First-principles data

Formula, Symmetry, Case, Functional, Remark, CBM effective mass [m_0], expt.
TiSiC2, No. 156, -, AM05, doubtful, 0.91, -
ZnSiAs2, No. 122, cell parameters taken from CdSiAs2, LDA, -, 0.03, -
CrPS4, C2/m, -2.25% biaxial strain in the (001) plane, LDA, doubtful, 0.50, -
2H-SnS2, P-3m1, -, PBEsol+D3, -, 0.35, -
Ca4ZrO6, R-3c, -, PBEsol, doubtful, 1.36, -
Sc2SeTe2, No. 160, -, revPBE, -, 0.48, -
Zn2NBr, No. 62, -2.4% isotropic strain within the (100) plane, PBE, -, 0.22, -
Al4P3As, No. 160, under +6.75% shear between [1-100] and [0001], PBE, -, 0.34, -
19H-SiC, -, -, PBEsol, -, 0.41, "SiC (α, P63mc): electron mass 0.6 m_e (averaged effective mass)"
magnesium zinc aluminum oxide (MgZnAl4O8), No. 8, -1.5% isotropic strain within the (001) plane, PBE, -, 0.35, -
BaAl2HfO6, P4/mmm, -, PBE, -, 0.56, -
AlB7As8, No. 42, -, r2SCAN+rVV10, -, 0.30, -
LiLaV2O7, I-4m2, +2% uniaxial strain along [110], PBEsol, doubtful: the gap is so narrow that the bands may be inverted, 0.42, -
In3P2As, No. 25, -2% isotropic strain within the (001) plane, PBEsol, doubtful: the gap is so narrow that the bands may be inverted, 0.02, -
SnPtS2Se2, -, "2D form, uniaxial ΔL/L_0 = +1% along the in-plane direction orthogonal to a shortest lattice vector", rev-vdW-DF2, -, 0.50, -
ZB GaAs, -, under +4.5% shear between [110] and [001], PBE, -, 0.03, unstrained GaAs (F-43m): electron mass 0.068 m_e (Γ valley)
Sr6N2BiP, No. 225, -, PBE, -, 0.26, -
zirconium titanium oxide (ZrTiO4), No. 4, -, PBE, doubtful, 3.89, -
WMo3S2Se6, No. 8, -, GLLB-SC, doubtful, 0.62, -
sodium lithium bismuth oxide (NaLiBi2O6), No. 146, -, PBEsol, -, 0.53, -
antifluorite K2Te, -, under +2.25% shear between [001] and [110], AM05, -, 0.31, -
cubic ZnS, -, "ε = +1.6% along [001], all other strain components zero", SCAN, -, 0.18, "unstrained ZnS (zincblende, F-43m): electron mass 0.34 m_e (average mass at zone centre)"
silver copper nitride (Ag3Cu3N2), No. 115, uniaxially strained by -0.75% along [110], PBE, -, 0.62, -
sodium bismuth oxide (NaBiO3), No. 161, -, LDA, -, 0.58, -